Q: What does r2SCAN+rVV10 give for NdGa2(10-11) on top of NbFeSb(110)?
A: The minimum distance across the interface d_min is 2.50 Å and the interfacial dipole energy is -0.234 eV.

Task: estimate the r2SCAN+rVV10 result for Im-3m Fe(110) on F-43m BN(110).
Answer: minimum distance across the interface d_min 2.09 Å and interfacial dipole energy -0.387 eV

Q: What does r2SCAN+rVV10 give for PrCd(100) on top of BaZrO3(100)?
A: The minimum distance across the interface d_min is 2.62 Å and the interfacial dipole energy is 1.06 eV.

Task: estimate the r2SCAN+rVV10 result for MnPt(101) on top of ZnSiN2(010).
Answer: minimum distance across the interface d_min 1.96 Å and interfacial dipole energy 0.0943 eV

Task: estimate the r2SCAN+rVV10 result for NbPd3(001) on top of NaCl(100), fit 2.
Answer: minimum distance across the interface d_min 2.76 Å and interfacial dipole energy 1.29 eV

Task: estimate the r2SCAN+rVV10 result for CoGa3(111) on top of ZnTe(111)B, fit 3.
Answer: minimum distance across the interface d_min 2.40 Å and interfacial dipole energy -0.408 eV

Q: What does r2SCAN+rVV10 give for Ta3Al2C(100) on top of InNbO4(11-1), fit 2?
A: The minimum distance across the interface d_min is 1.78 Å and the interfacial dipole energy is -0.120 eV.

Task: estimate the r2SCAN+rVV10 result for Mg(0001) on top of MgO2H2(0001).
Answer: minimum distance across the interface d_min 3.13 Å and interfacial dipole energy 0.575 eV

Task: estimate the r2SCAN+rVV10 result for NbRh3(110) on top of cubic ZnS(110).
Answer: minimum distance across the interface d_min 2.40 Å and interfacial dipole energy -0.987 eV

Q: What does r2SCAN+rVV10 give for Ni3C(01-12) on top of Li3Sb(110), fit 2?
A: The minimum distance across the interface d_min is 2.42 Å and the interfacial dipole energy is 0.496 eV.

Task: estimate the r2SCAN+rVV10 result for Ho(0001) on top of BaSe(100).
Answer: minimum distance across the interface d_min 2.89 Å and interfacial dipole energy 1.23 eV

Task: estimate the r2SCAN+rVV10 result for monoclinic MoTe2(001) on top of SnO2(110).
Answer: minimum distance across the interface d_min 3.15 Å and interfacial dipole energy -1.36 eV